Calculated properties

gas-phase dissociative ionization e⁻ + Cu(dmap)2 → Cu(dmap)⁺ + dmap + 2 e⁻, dmap: 1-dimethylamino-2-propoxo; r2SCAN-D4//ωB97X-D3(BJ) (remark: not checked against measurements); thermochemical reaction threshold ΔE(0 K) 10.45 eV
gas-phase EI fragmentation Ir(SiH₃) + e⁻ → [SiH₃]⁺ + Ir + 2e⁻; PBE0-D3(BJ)//ωB97X-D3(BJ) (remark: not checked against measurements); thermochemical reaction threshold ΔE(0 K) 11.25 eV
H⁺ + Al + 2e⁻ channel in the electron ionization of gas-phase AlH; B2GP-PLYP-D3(BJ)//ωB97X-D3(BJ) (remark: not checked against measurements); thermochemical reaction threshold ΔE(0 K) 16.54 eV
the gas-phase dissociative ionization e⁻ + SnMe3(vinyl) → SnMe2(vinyl) + CH3⁺ + 2 e⁻; PBE0-D3(BJ)//ωB97X-D3(BJ) (remark: not checked against measurements); thermochemical reaction threshold ΔE(0 K) 12.85 eV
the gas-phase dissociative electron attachment e⁻ + PtI2 → PtI⁻ + I; PBE0-D3(BJ)//ωB97X-D3(BJ) (remark: not checked against measurements); thermochemical reaction threshold ΔE(0 K) 0.51 eV
dissociation of an isolated SnCl₃I molecule into SnCl₂I and Cl⁻ upon capture of a free electron; r2SCAN-D4//ωB97X-D3(BJ) (remark: not checked against measurements); thermochemical reaction threshold ΔE(0 K) -0.18 eV
gas-phase reaction e + MoF₄Cl₂ → MoF₄Cl + Cl⁺ + 2e; ωB97M-V//ωB97X-D3(BJ) (remark: not checked against measurements); thermochemical reaction threshold ΔE(0 K) 14.52 eV
gas-phase dissociative ionization e⁻ + NEtMe2 → NMe2 + C2H5⁺ + 2 e⁻, parent molecule: ethyldimethylamine; r2SCAN-D4//ωB97X-D3(BJ); thermochemical reaction threshold ΔE(0 K) 11.13 eV
non-resonant production of the Cd⁺/O⁻ ion pair by electron impact on gaseous CdO; PBE0-D3(BJ)//ωB97X-D3(BJ) (remark: not checked against measurements; the neutral has a lower form); thermochemical reaction threshold ΔE(0 K) 8.24 eV
gas-phase dissociative ionization e⁻ + iPr-fmd → (CH3)2CHNCH + NiPr⁺ (rearranged) + 2 e⁻, parent molecule: the neutral radical of the N,N'-diisopropylformamidinato ligand; r2SCAN-D4//ωB97X-D3(BJ) (remark: not checked against measurements); thermochemical reaction threshold ΔE(0 K) 9.89 eV
gas-phase dissociative electron attachment e⁻ + Me2SO2 → CH3SO2CH2 + H⁻, parent molecule: dimethyl sulfone; CCSD(T)//ωB97X-D3(BJ) (remark: not checked against measurements); thermochemical reaction threshold ΔE(0 K) 3.72 eV
the gas-phase dissociative electron attachment e⁻ + InMe(NMe3) → InMe⁻ + NMe3; r2SCAN-D4//ωB97X-D3(BJ) (remark: not checked against measurements); thermochemical reaction threshold ΔE(0 K) 0.21 eV
gas-phase dissociative ionization e⁻ + Si(OMe)3(OCH2CF3) → Si(OMe)2(OCH2CF3) + OCH3⁺ (rearranged) + 2 e⁻; ωB97M-V//ωB97X-D3(BJ) (remark: not checked against measurements); thermochemical reaction threshold ΔE(0 K) 12.55 eV
gas-phase negative ion formation via e⁻ + C₂Cl₄ → CCl₂CCl⁻ + Cl, parent molecule: tetrachloroethylene; ωB97M-V//ωB97X-D3(BJ) (remark: not checked against measurements); thermochemical reaction threshold ΔE(0 K) 1.22 eV
dissociative ionization of gaseous CuF by electron impact to form Cu⁺ + F + 2 e⁻; r2SCAN-D4//ωB97X-D3(BJ) (remark: not checked against measurements); thermochemical reaction threshold ΔE(0 K) 12.46 eV
gas-phase dissociative electron attachment e⁻ + Cp → C5H4⁻ (SMILES [C]1C=CC=C1) + H, parent molecule: cyclopentadienyl radical; CCSD(T)//ωB97X-D3(BJ) (remark: not checked against measurements); thermochemical reaction threshold ΔE(0 K) 3.07 eV
gas-phase dissociative electron attachment e⁻ + LaMe2(OH) → LaMe2⁻ + OH; CCSD(T)//ωB97X-D3(BJ) (remark: not checked against measurements); thermochemical reaction threshold ΔE(0 K) 4.33 eV
gas-phase dissociative ionization e⁻ + ZnMe(NHtBu) → Zn(NHtBu) + CH3⁺ + 2 e⁻; r2SCAN-D4//ωB97X-D3(BJ) (remark: not checked against measurements); thermochemical reaction threshold ΔE(0 K) 13.17 eV
dissociation of an isolated PbOCl molecule into PbO and Cl⁻ upon capture of a free electron; CCSD(T)//ωB97X-D3(BJ) (remark: not checked against measurements); thermochemical reaction threshold ΔE(0 K) -1.88 eV
gas-phase ion-pair formation e⁻ + SeHPh → SePh⁺ + H⁻ + e⁻; CCSD(T)//ωB97X-D3(BJ) (remark: not checked against measurements); thermochemical reaction threshold ΔE(0 K) 10.66 eV
gas-phase dissociative ionization e⁻ + TeMe → Te + CH3⁺ + 2 e⁻; ωB97M-V//ωB97X-D3(BJ) (remark: not checked against measurements); thermochemical reaction threshold ΔE(0 K) 12.00 eV
the gas-phase ion-pair formation e⁻ + AlCl2(OH2) → AlCl(OH2)⁺ + Cl⁻ + e⁻; ωB97M-V//ωB97X-D3(BJ) (remark: not checked against measurements); thermochemical reaction threshold ΔE(0 K) 7.45 eV
the gas-phase dissociative electron attachment e⁻ + GeMe2Et → GeMe2 + C2H5⁻; PBE0-D3(BJ)//ωB97X-D3(BJ) (remark: not checked against measurements; a structure keeps a stray imaginary mode); thermochemical reaction threshold ΔE(0 K) 2.32 eV
gas-phase electron-impact dissociative ionization e + TaOCl₂ → TaOCl⁺ + Cl + 2e; B2GP-PLYP-D3(BJ)//ωB97X-D3(BJ) (remark: not checked against measurements); thermochemical reaction threshold ΔE(0 K) 13.12 eV
gas-phase reaction e + VCl₂ → VCl + Cl⁺ + 2e; ωB97M-V//ωB97X-D3(BJ) (remark: not checked against measurements); thermochemical reaction threshold ΔE(0 K) 17.72 eV
the gas-phase ion-pair formation e⁻ + B(SiH3)2 → B(SiH3)⁺ + SiH3⁻ + e⁻; r2SCAN-D4//ωB97X-D3(BJ) (remark: not checked against measurements); thermochemical reaction threshold ΔE(0 K) 10.26 eV
gas-phase dissociative ionization e⁻ + ZnMe(NHMe) → ZnMe + NHMe⁺ (rearranged) + 2 e⁻; r2SCAN-D4//ωB97X-D3(BJ) (remark: not checked against measurements); thermochemical reaction threshold ΔE(0 K) 9.23 eV
F atom loss from gaseous GeF₄(thf) upon electron attachment to leave GeF₃(thf)⁻ as weakly associated fragments, thf: tetrahydrofuran; ωB97M-V//ωB97X-D3(BJ) (remark: not checked against measurements); thermochemical reaction threshold ΔE(0 K) 1.59 eV
the gas-phase dissociative electron attachment e⁻ + SiH2I → SiH2⁻ + I; CCSD(T)//ωB97X-D3(BJ) (remark: not checked against measurements); thermochemical reaction threshold ΔE(0 K) 1.12 eV
the gas-phase dissociative ionization e⁻ + NEt → H2CN + CH3⁺ + 2 e⁻, parent molecule: ethylnitrene; ωB97M-V//ωB97X-D3(BJ) (remark: not checked against measurements); thermochemical reaction threshold ΔE(0 K) 10.70 eV
gas-phase dissociative electron attachment e⁻ + ZnMe(OMe) → Zn(OMe)⁻ + CH3; ωB97M-V//ωB97X-D3(BJ) (remark: not checked against measurements); thermochemical reaction threshold ΔE(0 K) 1.56 eV
the gas-phase dissociative ionization e⁻ + NMe → N⁺ + CH3 + 2 e⁻; CCSD(T)//ωB97X-D3(BJ) (remark: not checked against measurements); thermochemical reaction threshold ΔE(0 K) 17.50 eV